First-principles data

At the HSE06 ΔSCF on r2SCAN+rVV10 geometries level, a surface Al atom (bonded to F and 4 O, and to Cl of the adsorbate; 1.8 Å below the adsorbate-free surface's top heavy atom) beside intact adsorbed SiMe3Cl on F-terminated amorphous Al2O3 (7.2 F nm⁻²) (adsorption density 0.90 nm⁻²) (remark: its lab check passed, but had no case like this; one small patch, and a learned potential made the glass; the surface is metastable, as it has a lower form) shows a ΔBE(Al 2p3/2) vs. the substrate peak of 0.67 eV.
According to r2SCAN ΔSCF on r2SCAN+rVV10 geometries, a surface Al atom (bonded to 6 Ru and 3 Al, and to O of the adsorbate; level with the adsorbate-free surface's top heavy atom) beside reacted N2O (split into N2 (on Ru) and O (on Al and Ru)) on clean (110)-oriented RuAl surface (adsorption density 1.00 nm⁻²) (remark: its lab check passed, but had no case like this; other products may be lower) has a ΔBE(Al 2p3/2) vs. the substrate peak of 0.44 eV, an Al 2p3/2 XPS shift due to initial-state effects, measured from the substrate's own peak of 0.40 eV and an Al 2p3/2 final-state shift vs. the substrate line of 0.04 eV.
At the RPBE ΔSCF on r2SCAN+rVV10 geometries level, a surface Al atom (bonded to 6 Ni and 2 Al, and to 2 F of the adsorbate; 0.3 Å above the adsorbate-free surface's top heavy atom) beside reacted F2 (split into 2 × F (on Al)) on bare NiAl(110) (coverage 1.08 per nm²) (remark: its lab check passed, but had no case like this; other products may be lower) shows a ΔBE(Al 2p3/2) vs. the substrate peak of 1.14 eV.